| crystal | symmetry | case | theory | remark | result |
|---|---|---|---|---|---|
| ordered Mg₀.₇₅Zn₀.₂₅Se₀.₇₅Te₀.₂₅ | Pmm2 | lattice fixed to that of Cd₃ZnSe₃Te | MACE-MPA-0 (machine-learned potential) | - | B0 32 GPa |
| P₃Cl₁₄Br | I4/m | - | r2SCAN meta-GGA | doubtful | orientationally averaged effective hole mass (harmonic average) 8.645 mₑ |